GaAlBN3 (#36), N_{i}^{0}, 24 atoms per supercell by r2SCAN meta-GGA => net spin moment of the cell 1 μB, largest spin moment on one atom 0.244 μB
InGa4AlSb6 (P2), neutral Sb vacancy (next to 4 Ga), 24-atom cell by DFT (PBEsol) (remark: doubtful) => net spin moment of the cell 0.213 μB, largest spin moment on one atom 0.016 μB
c-BAs, Au_{B}, 1 out of 27 by r2SCAN meta-GGA (remark: doubtful) => net spin moment of the cell 0.296 μB, largest spin moment on one atom 0.032 μB
GaAl5P6 (#146), Pb_{Al} (site 2 of 3), 1 out of 20 by DFT-LDA (remark: doubtful: the k-mesh, or the interpolation on it, may be too coarse) => net spin moment of the cell 0.000 μB, largest spin moment on one atom 0.000 μB
InGaP2 (R3m), neutral P-on-In antisite (site 1 of 4), 48-atom cell by r2SCAN meta-GGA => net spin moment of the cell 0.000 μB, largest spin moment on one atom 0.000 μB
MnI4 (#2), Re_{Mn}, 1 out of 6 by r2SCAN+rVV10 (remark: doubtful: the moment doesn't fit the electron count, so bands are partly filled on this k-mesh) => net spin moment of the cell 18.25 μB, largest spin moment on one atom 3.964 μB
KCa2O6I (#146), Ca_{I}^{0}, 40 atoms per supercell by mBEEF => net spin moment of the cell 5 μB, largest spin moment on one atom 0.914 μB
Cs2Ag2ZrS3Se (#1), Zr_{Ag}^{0} (site 2 of 2), 36 atoms per supercell by DFT (PBEsol) => net spin moment of the cell 1 μB, largest spin moment on one atom 0.212 μB
In2Ga4PAs5 (#156), Pb_{In} (next to 1 As and 3 P), 1 out of 8 by GAM (remark: doubtful: the moment doesn't fit the electron count, so bands are partly filled on this k-mesh) => net spin moment of the cell 0.556 μB, largest spin moment on one atom 0.065 μB
ZnTe (#181), Re_{Zn}, 1 out of 12 by r2SCAN meta-GGA => net spin moment of the cell 1 μB, largest spin moment on one atom 0.804 μB
AgBC4N4 (#215), Zn_{Ag}, doped with 14.3% zinc by r2SCAN meta-GGA => net spin moment of the cell 1 μB, largest spin moment on one atom 0.042 μB
K4Ag2SbBi (#38), V_{Sb}^{0}, 32 atoms per supercell by HSE12 (remark: doubtful) => net spin moment of the cell 1 μB